According to r²SCAN, N on O's site next to N on O's site in HfO2 (space group Pca21) (charge +1, at a 3-fold site of O, C1 symmetry, atom: the other of the defect's two N, with 1 N, 4 Hf and 2 O as neighbours) has an on-site force constant (stiffest axis, with all other atoms held) of 34.7 eV/Å², an on-site force constant (middle axis, with all other atoms held) of 15.1 eV/Å² and an on-site force constant (softest axis, with all other atoms held) of 9.15 eV/Å².
At the PBEsol on r2SCAN geometries level, an extra Co atom in amorphous MgAl2O4 (mean over cells' lowest sites) (remark: not checked against measurements; a learned potential made the glass; an electronic state is unsure) shows a transition level above valence band (+1/0) of 2.75 eV and a transition level above valence band (0/-1) of 3.30 eV.
At the PBEsol on r2SCAN+rVV10 geometries level, a shorted capacitor of tetragonal (P42/nmc) ZrO2 (100) between Rh(110) electrodes (8 cation planes thick, clamped to the polar phase's lattice, pseudocubic indices, fourfold axis in the plane along the polar phase's long axis, fcc Rh strained to fit the film, abrupt single-domain model) (remark: not checked against measurements) shows an energy relative to the same capacitor with a polar film of 50 meV per formula unit and a part of the energy relative to the polar capacitor that comes from the two interfaces and the field of 0.13 J/m².
According to r²SCAN, ZrN (space group Fm-3m) (in shear on (110) along [1-10], other stresses relaxed) (remark: past the first instability in r2SCAN) has a shortest Zr-N distance (among the unstrained crystal's neighbours, at the highest stress) of 2.17 Å and a longest Zr-N distance (among the unstrained crystal's neighbours, at the highest stress) of 2.59 Å.
At the HSE06 on r2SCAN geometries level, a Ga atom (bonded to 4 O; to 5 O without the defect; 2.10 Å from the defect) at an O vacancy (charge +2; the missing O was bonded to 3 Ga; nearest metals Ga at 1.7 Å, Ga at 2.1 Å, Ga at 2.8 Å, Ga at 3.1 Å and Ga at 3.6 Å) in amorphous Ga2O3 (remark: such values missed their lab check; a learned potential made the glass; includes a lasting rearrangement of the glass) shows a quadrupole coupling C_Q of ⁷¹Ga of -13.7 MHz.
At the binary-encounter-Bethe (BEB) theory on G0W0 levels//ωB97X-D3(BJ) level, gaseous SiF3(OEt) (name: ethoxytrifluorosilane) (remark: not checked against measurements) shows a total electron-impact ionization cross section at 15 eV of 0.385 Å², a total electron-impact ionization cross section at 20 eV of 2.28 Å², a total electron-impact ionization cross section at 30 eV of 6.31 Å², a total electron-impact ionization cross section at 50 eV of 10.4 Å², a total electron-impact ionization cross section at 70 eV of 11.9 Å² and a total electron-impact ionization cross section at 100 eV of 12.3 Å².
According to r2SCAN on r2SCAN+rVV10 geometries, a surface O atom (bonded to Si, and to Sb of the adsorbate; 0.4 Å below the adsorbate-free surface's top heavy atom) beside the adsorbed product of the step O-H* + SbBr3 → O-SbBr2* + HBr on α-cristobalite SiO2(101) with 4.9 single silanols per nm² (coverage 0.61 per nm²) (remark: the product may have lower forms; less sure, as electrons probably drifted into a level that the hole pulls down) has a Bader charge of O (with the core hole, counting its charge) of -0.86 e.
According to HSE06 + one-dimensional multiphonon theory, C on O's site in monoclinic ZrO2 (space group P21/c) (on the O site with 4 Zr neighbours at a mean 2.21 Å, net spin 1 μB at charge +1 and 0 μB at charge 0, in a metastable form at charge +1) (remark: one charge is never the lowest (negative U); other routes probably dominate; depends on where the coupling is taken; such values missed their lab check badly, and real capture can be far faster) has a direct multiphonon capture cross-section at 300 K (electron capture at charge +1) of 5.1e-17 cm², a direct multiphonon capture cross-section at 150 K (electron capture at charge +1) of 1.8e-17 cm², a direct multiphonon capture cross-section at 450 K (electron capture at charge +1) of 1.7e-16 cm², a direct multiphonon capture coefficient at 300 K (electron capture at charge +1) of 3.4e-10 cm³/s and an activation energy of the capture cross-section near 300 K (electron capture at charge +1) of 0.07 eV.